DFT results

| compound | symmetry | case | method | remark | result |
|---|---|---|---|---|---|
| MoWTe4 | P21/m, monoclinic | - | optB88-vdW | doubtful: it includes the strain energy of another functional's geometry | ΔE_f -0.04 eV atom⁻¹ |
| Sn2GeSi | P-4m2 | - | DFT (PBEsol) | - | lowest Γ-point phonon frequency excluding acoustic modes (imaginary reported as negative) 55.15 cm-1 |
| VTi3Hf2N6 | Cm, monoclinic | ε = +1.5% along [001], all other strain components zero | DFT (PBEsol) | - | ⟨d_NN⟩ 2.089 Å; minimum distance from Hf to its nearest neighbors 2.096 Å; longest Hf bond length in the first coordination shell 2.248 Å |
| silicon carbide | R3m, rhombohedral | under 9 GPa | r2SCAN meta-GGA | - | density of states N(E) averaged over approximately E_F ± 0.2 eV 0.129 states/eV per atom |
| tetragonal yttrium oxychloride | P4/nmm, tetragonal | in the PrOCl lattice | DFT (PBEsol) | - | arithmetic mean of the Voigt and Reuss shear moduli 15.87 GPa; modulus of elasticity (Hill average) 40.71 GPa; C11 130.8 GPa; C12 29.17 GPa; C13 39.16 GPa |
| ReScCaSrO6 | F-43m, cubic | - | MACE-MPA-0 (machine-learned potential) | - | ΔE_f -2.76 eV atom⁻¹ |
| Cu2AgPd | P4/mmm, tetragonal | +1.5% isotropic strain within the (001) plane | DFT (PBEsol) | - | density of states N(E) averaged over approximately E_F ± 0.2 eV 0.271 states/eV per atom; average v_F 8.545 10⁵ m/s; strain energy E_s 1.502 meV atom⁻¹; average in-plane stress (tensile positive) 1.135 GPa |
| InSc2N3 | Immm, orthorhombic | +2.4% isotropic strain within the (001) plane | DFT (PBEsol) | - | longest N bond length in the first coordination shell 2.340 Å; ε_zz (z normal to the (001) plane) -1.247 % |